r²SCAN predicts that Ta on the Hf site in cubic HfK$_{2}$PoO$_{6}$ in No. 225 (site fraction 1/4) (remark: doubtful) has an energy of substitution of 0.6 eV. LDA predicts that the (001) surface of Sr4CaO5 in I4/m (10.1 Å film) has an ionization energy of 4.0 eV. HSE06 predicts that the neutral O vacancy in hexagonal Rb$_{3}$OI in No. 194 (30-atom supercell) has a max. atomic spin moment m$_{s}$ of 0.002 μ_B. HSE06 predicts that Mg on the In site (site 2 of 2) in rhombohedral In$_{2}$ScNaCl$_{6}$ in No. 146 (site fraction 1/8) has a theoretical widest gap in the density of states around E$_{F}$ of 3.689 eV, a theoretical ε(lowest unoccupied) − ε(highest occupied) of 0.138 eV, a net spin magnetic moment per cell of 1 μ_B and a max. atomic spin moment m$_{s}$ of 0.226 μ_B. LDA gives a two-dimensional crystal of monoclinic Ga$_{4}$In$_{2}$Te$_{5}$Se in No. 8 (1-layer-thick film) (remark: doubtful) an electron affinity (EA) of 3.7 eV. SevenNet-0 (machine-learned potential) predicts that K on the Sr site (next to 12 Al, 3 Ca and 1 Sr) in rhombohedral Al$_{8}$CaSr$_{3}$ in No. 160 (site fraction 1/12) has an energy of substitution of 1.2 eV. PET-OMAD-S (machine-learned potential) gives the neutral In vacancy (site 1 of 5) in triclinic AlIn$_{5}$As$_{2}$Sb$_{4}$ in No. 1 (vs. pure elements, 36 atoms/cell) an E$_{form}$ of 2.5 eV. r²SCAN predicts that Y on the Pb site in rock-salt lead(II) selenide in No. 225 (site fraction 1/16) (remark: doubtful) has an energy of substitution of -2.9 eV. PBEsol gives Mg on the P site in a sheet of AgP$_{2}$VS$_{6}$ (site fraction 1/4) (remark: not the ground state) an energy of substitution of 0.2 eV. PBEsol gives rhombohedral PtLa$_{2}$Ba in No. 166 a Debye temperature (elastic) of 106.5 K. HSE06 predicts that Sn on the Al site in tetragonal AlAgSiO$_{4}$ in No. 82 (site fraction 1/5) has a theoretical widest gap in the density of states around E$_{F}$ of 2.352 eV, a theoretical ε(lowest unoccupied) − ε(highest occupied) of 0.420 eV, a net spin magnetic moment per cell of 1 μ_B and a max. atomic spin moment m$_{s}$ of 0.270 μ_B. HSE06 gives Zr on the Sc site in monoclinic ScYRb$_{2}$Se$_{4}$ in No. 10 (site fraction 1/4) a theoretical widest gap in the density of states around E$_{F}$ of 1.651 eV, a theoretical ε(lowest unoccupied) − ε(highest occupied) of 0.580 eV, a net spin magnetic moment per cell of 1 μ_B and a max. atomic spin moment m$_{s}$ of 0.548 μ_B. MACE-MPA-0+D3(BJ) (machine-learned potential) predicts that trigonal Mg$_{2}$SeCl$_{2}$ in No. 164 has a bulk modulus B$_{0}$ of 29 GPa. r2SCAN+rVV10 gives the orthorhombic TiNb$_{2}$HfO$_{8}$ (100) surface in No. 44 (10.1-Å-thick slab) (remark: doubtful: a label or description may not fit the structure that was computed) a surface energy of 1.1 J/m². optB88-vdW gives Cs on the Ba site in trigonal Sn$_{3}$Zn$_{6}$Ba$_{2}$ in No. 157 (site fraction 1/6) an average DOS within approximately ±0.4 eV of the Fermi level of 0.270 states/eV per atom. MACE-MPA-0 (machine-learned potential) gives P on the Sb site in cubic Cu$_{3}$Y$_{3}$Sb$_{4}$ in No. 220 (site fraction 1/16) an energy of substitution of 0.1 eV.